Relaxed structures from a DFT study of Hf on Al's site next to O on N's site in AlN (P63mc)

They can include metastable forms, forms that only their symmetry keeps from distorting, and reference structures, such as a clean host or a free molecule. Many lattices were held, and may come from another functional. Learned potentials proposed many of the starting structures, and made any amorphous part.

A supercell with the defect (79 Al, 1 Hf, 79 N and 1 O atoms, charge -2), relaxed in r2SCAN:
160
Lattice="-12.4285 0 0 6.2142 -5.3817 9.9579 -1.5536 13.4542 0" pbc="T T T"
Al -9.297 1.833 0.009
Al -12.474 1.854 0.033
Al -1.578 4.498 0.002
Al -12.424 7.147 0.008
Al -9.281 12.555 0.006
Al -6.168 12.574 0.002
Al -3.188 1.872 0.058
Al -3.018 12.625 0.068
N -7.758 -0.899 1.907
N -4.678 -0.888 1.906
N -9.311 1.807 1.907
N -6.23 1.797 1.898
N -0.005 1.814 1.939
N -10.877 4.475 1.883
N -7.767 4.491 1.887
N -4.679 4.506 1.893
N -1.567 4.492 1.907
N -9.318 7.17 1.886
N -6.21 7.192 1.883
N -3.114 7.176 1.894
N 0.002 7.156 1.9
N -1.54 9.805 1.933
N -10.868 9.86 1.891
N -7.762 9.871 1.889
N -4.654 9.883 1.902
N -10.834 -0.878 1.991
N -1.651 -0.828 2.007
N -3.169 1.846 1.957
Al -1.595 11.668 2.33
Al -10.871 0.912 2.504
Al -7.775 0.893 2.496
Al -4.683 0.901 2.511
Al -1.594 0.944 2.507
Al -9.324 3.593 2.477
Al -6.218 3.589 2.478
Al -3.13 3.621 2.51
Al -0.006 3.602 2.498
Al -10.879 6.266 2.463
Al -7.757 6.286 2.469
Al -4.664 6.292 2.482
Al -1.557 6.288 2.491
Al -9.317 8.971 2.474
Al -6.207 8.983 2.483
Al -3.098 8.972 2.491
Al 0.007 8.957 2.494
Al -10.862 11.649 2.512
Al -7.769 11.659 2.495
Al -4.689 11.675 2.523
N -0.014 -1.8 4.348
N 1.533 6.257 4.337
N -9.31 -1.818 4.411
N -6.221 -1.8 4.395
N -3.134 -1.803 4.419
N -7.772 0.893 4.396
N -4.677 0.892 4.41
N -1.565 0.923 4.414
N 1.551 0.905 4.405
N -9.334 3.584 4.365
N -6.212 3.581 4.367
N -3.114 3.601 4.404
N -0.008 3.597 4.395
N -7.753 6.274 4.353
N -4.655 6.275 4.375
N -1.556 6.281 4.389
N -9.315 8.963 4.354
N -6.219 8.972 4.378
N -3.117 8.964 4.395
N 0.02 8.96 4.401
Al -1.551 -0.9 4.939
Al 1.538 -0.916 4.941
Al -7.774 4.477 4.937
Al -9.339 7.159 4.913
Al -1.547 9.874 4.95
Al -7.773 -0.905 4.993
Al -4.676 -0.904 5
Al -9.325 1.796 4.981
Al -6.226 1.799 4.995
Al -3.12 1.799 4.985
Al -0.004 1.8 4.981
Al -4.673 4.484 4.978
Al -1.557 4.492 4.987
Al 1.552 4.487 4.972
Al -6.205 7.178 4.971
Al -3.107 7.177 4.981
Al 0.008 7.17 4.978
Al 1.58 9.838 5.023
Al -7.783 9.852 4.991
Al -4.668 9.859 4.991
N -9.391 7.098 6.728
N -7.783 4.434 6.798
N -6.145 7.181 6.846
N -6.228 -3.594 6.877
N -3.105 -3.592 6.883
N 0.009 -3.597 6.868
N 3.155 -3.631 6.917
N -7.772 -0.897 6.887
N -4.672 -0.903 6.894
N -1.552 -0.9 6.86
N 1.557 -0.911 6.861
N -6.219 1.8 6.888
N -3.113 1.786 6.883
N 0 1.793 6.881
N 3.105 1.788 6.876
N -4.658 4.459 6.866
N -1.554 4.48 6.884
N 1.544 4.467 6.867
N -3.091 7.166 6.874
N -0.003 7.164 6.877
Al 0.002 -1.801 7.447
Al -7.748 6.239 7.438
Al 1.567 6.271 7.446
Al -6.23 -1.812 7.478
Al -3.104 -1.797 7.46
Al 3.112 -1.828 7.47
Al -7.77 0.897 7.473
Al -4.671 0.896 7.474
Al -1.551 0.889 7.453
Al 1.557 0.886 7.454
Al -6.234 3.616 7.503
Al -3.106 3.579 7.469
Al 0.006 3.587 7.47
Al 3.111 3.59 7.458
Al -4.641 6.244 7.451
Al -1.543 6.279 7.474
Al -6.24 8.977 7.479
Al -3.105 8.963 7.46
Al 0.025 8.965 7.469
Al 3.211 8.808 7.62
O -8.035 7.553 8.606
N -4.524 6.2 9.338
N -1.554 -4.485 9.366
N 1.53 -4.469 9.378
N -4.645 -4.305 9.373
N -3.082 -1.763 9.362
N -0.002 -1.786 9.359
N -6.233 -1.748 9.375
N 3.068 -1.741 9.372
N -4.645 0.883 9.37
N -1.533 0.907 9.357
N 1.555 0.922 9.356
N 4.653 0.9 9.37
N -6.171 3.512 9.389
N -3.067 3.564 9.365
N 0.03 3.616 9.367
N 3.128 3.603 9.354
N -1.507 6.287 9.372
N 1.617 6.32 9.359
N 4.547 -4.319 9.527
Hf -6.399 7.069 9.812
Al -4.657 -0.904 9.944
Al -1.542 -0.879 9.946
Al 1.535 -0.861 9.95
Al -3.095 1.782 9.947
Al 0.013 1.822 9.943
Al -4.638 4.434 9.948
Al 4.705 4.589 9.92
Al -0.012 -3.583 9.954
Al 3.117 1.822 9.951
Al -1.532 4.494 9.951
Al 1.603 4.526 9.954
